ordered Ge0.5Si0.5S2 [I-4, #82] by r2SCAN (remark: signs depend on the cell's orientation) => r63 -3.63 pm/V, r41 -3.54 pm/V, r13 1.48 pm/V, r51 0.96 pm/V
RhSeF [C2/m, #12], at 600 kelvin by r2SCAN+rVV10 => phonon thermal conductivity along the a axis 3.1 W/(m·K), lattice thermal conductivity κ_l in the b direction 14 W/(m·K), κ_lat (c axis) 7.9 W/(m·K)